Relaxed structures from a DFT study of B on Cd's site in Mg3CdTe4 (P-43m)

They can include metastable forms and reference structures, such as a clean host or a free molecule. Learned potentials proposed many of the starting structures, and made any amorphous part.

A periodic cell (BCd5Mg18Te24, charge -1), relaxed in DD-RSH-CAM:
48
Lattice="6.4584 -6.4584 6.4584 6.4584 -6.4584 -6.4584 6.4584 12.9167 0" pbc="T T T"
Te 11.478 4.991 -5.154
Te 7.997 -4.908 -4.865
Te 8.103 1.655 -4.801
Mg 13.039 3.259 -3.428
Mg 9.769 6.514 -3.394
Mg 9.641 -6.377 -3.264
Mg 6.509 -3.258 -3.277
Mg 12.896 -3.22 -3.219
Mg 9.712 0.004 -3.234
Te 8.138 -8.123 -1.661
Te 4.757 -4.748 -1.652
Te 11.317 1.732 -1.747
Te 8.156 4.867 -1.743
Te 11.273 -4.817 -1.609
Te 8.091 -1.614 -1.632
Te 4.792 1.656 -1.595
Te 14.461 -1.652 -1.545
Te 7.82 11.481 -1.366
Te 11.575 -11.388 -1.261
Cd 6.45 -6.44 -0.098
Mg 9.663 3.226 -0.072
Mg 9.674 -3.211 0.011
Mg 16.18 -3.193 -0.009
Cd 6.419 -0.03 0.036
Cd 12.887 0.129 0.022
Cd 12.877 -6.462 0.068
Mg 3.152 3.185 0.118
Mg 16.162 3.189 0.054
Cd 6.618 6.493 0.067
Mg 9.555 9.677 0.099
Te 11.297 4.796 1.529
Te 8.053 -4.82 1.632
Te 11.257 -1.594 1.639
Te 8.098 1.648 1.637
Te 4.85 4.837 1.616
Te 11.198 -8.05 1.745
Te 4.805 -1.679 1.701
Te 14.476 1.743 1.723
Te 8.295 7.926 1.815
Mg 12.893 -3.218 3.234
Mg 9.552 -6.429 3.345
Mg 6.432 -3.301 3.323
Mg 9.666 0.002 3.281
Mg 12.787 3.404 3.403
Mg 10.247 5.991 3.798
Te 8.071 -1.634 4.872
Te 11.302 1.583 4.89
B 11.951 5.53 5.469

A periodic cell (BCd5Mg18Te24, net moment 1 μB), relaxed in DD-RSH-CAM:
48
Lattice="6.4584 -6.4584 6.4584 6.4584 -6.4584 -6.4584 6.4584 12.9167 0" pbc="T T T"
B 6.455 -6.457 -6.446
Te 7.868 -5.053 -5.029
Te 11.505 5.052 -5.031
Te 11.253 -1.683 -4.851
Te 8.12 1.684 -4.852
Mg 9.614 -6.483 -3.305
Mg 6.431 -3.303 -3.318
Mg 9.686 0.001 -3.264
Mg 12.938 3.302 -3.314
Mg 9.759 6.486 -3.312
Te 11.226 -4.836 -1.692
Te 8.083 -1.689 -1.713
Te 11.29 1.686 -1.707
Te 8.149 4.837 -1.699
Te 4.787 -4.787 -1.624
Te 14.545 -1.621 -1.623
Te 4.827 1.622 -1.625
Te 14.58 4.789 -1.624
Te 11.495 -11.495 -1.397
Te 1.418 -1.419 -1.396
Mg 9.755 -9.74 0.009
Cd 6.454 -6.455 -0.008
Cd 12.88 -6.425 0.005
Mg 9.677 -3.229 -0.017
Mg 16.22 -3.145 0.006
Cd 6.466 -0.068 -0.008
Cd 12.908 0.065 -0.005
Mg 3.154 3.142 0.009
Mg 9.693 3.231 -0.016
Cd 6.496 6.42 -0.002
Mg 9.615 9.744 0.013
Te 8.091 -4.821 1.647
Te 11.27 -1.619 1.62
Te 8.099 1.622 1.621
Te 11.279 4.825 1.647
Te 11.234 -8.063 1.673
Te 4.836 -1.699 1.683
Te 14.536 1.7 1.677
Te 8.135 8.064 1.674
Mg 12.912 -3.222 3.219
Mg 6.458 3.224 3.223
Mg 9.605 -6.461 3.317
Mg 6.457 -3.308 3.324
Mg 9.684 0.003 3.25
Mg 12.918 3.311 3.319
Mg 9.765 6.464 3.317
Te 11.297 1.636 4.85
Te 8.08 -1.636 4.854
